DFT results

the first transition state in the aqueous cleavage of the Ta-N bond of TaO(OH)2-NHTaO(OH)2 (a cluster model of the oxidised surface of a nitride of Ta) by HF2⁻ (3 further explicit waters, etchant at 1 mol/L, a path on which the metal first binds the new group; at this point: Ta-F forms) was studied in ωB97M-V/SMD//B3LYP-D4, where its Ta-N WBO (bond to leaving group) equals 0.51, its IAO partial charge of the central Ta equals 1.92 e, its IAO partial charge of the leaving nitrogen atom equals -0.97 e and its WBI(Ta–F, forming) equals 0.05.